DFT (PBEsol) predicts that monoclinic MgBeZn2Te4 (Pm) has an average distance between Be and its 4 nearest neighbours of 2.475 Å and an average distance between Mg and its 4 nearest neighbours of 2.753 Å.